Computed values

With HSE06, we obtain for LuScAl2O6 [Pmc21] a theoretical band gap of 6.39 eV.

Calculations on BaTb2Se4 [Pnma] with HSE06 (remark: 4f levels left out) yield a theoretical band gap of 2.14 eV.

Calculations on Mg2TaN3 [P21/c] with DD-r2SCANH with spin-orbit coupling yield a theoretical band gap of 2.52 eV.

With r2SCANh, we obtain for Li11AgZr4Nb4Te8O48 [P1] a theoretical band gap of 2.88 eV.

Calculations on CuZn7Al7SnP8S8 [R3m] with r2SCANh yield a theoretical band gap of 1.83 eV.

With r2SCAN, we obtain for La2CdNiO6 [P21/c] a theoretical band gap of 1.38 eV.

Calculations on Rb2GeBr4 [Pnma] with r2SCAN yield a theoretical band gap of 3.70 eV.

Calculations on Ba3WO6 [Cc] with HSE06 yield a theoretical band gap of 4.21 eV.

Calculations on Cu2Zn2Ge3I12 [C2/m] with HSE06 yield a theoretical band gap of 2.84 eV.

With r2SCAN, we obtain for CsGaSe2 [I-42d] a theoretical band gap of 2.18 eV.

With r2SCAN, we obtain for NaBeAs [P4/nmm] a theoretical band gap of 1.79 eV.

With HSE06, we obtain for Zn24Se6S17 [Pm] a theoretical band gap of 2.65 eV.

With r2SCAN+rVV10, we obtain for CsIn2Te4 [P-1] a theoretical band gap of 1.18 eV.

With HSE06, we obtain for Ag6Be3Sn2MoTe11Cl [Cm] a theoretical band gap of 0.25 eV.

Calculations on Nd8SiO4(AsO4)7 [I222] with r2SCAN (remark: 4f levels left out) yield a theoretical band gap of 0.25 eV.

Calculations on ZnBeSiO4 [R-3] with r2SCAN yield a theoretical band gap of 4.68 eV.

Calculations on Sr16Bi7PdPtSc7O48 [P1] with r2SCANh yield a theoretical band gap of 1.71 eV.

With HSE06, we obtain for MgZnSnIrSbO8 [P2] a theoretical band gap of 2.33 eV.

With r2SCAN, we obtain for LaMgSiO4F [C2/c] a theoretical band gap of 5.62 eV.

Calculations on Li6O2Te [Fd-3m] with HSE06 yield a theoretical band gap of 4.18 eV.

Calculations on Y2S3 [Fddd] with HSE06 yield a theoretical band gap of 2.67 eV. Measurements on Y2S3 (monoclinic, P21/m) find a band gap of 2.58 eV.

Calculations on CaB2C2 [I4/mcm] with HSE06 yield a theoretical band gap of 0.99 eV.

Calculations on Sr3Bi2Se6 [R-3m] with HSE06 yield a theoretical band gap of 1.24 eV.

Calculations on CaCuF4 [I4/mcm] with HSE06 yield a theoretical band gap of 5.64 eV.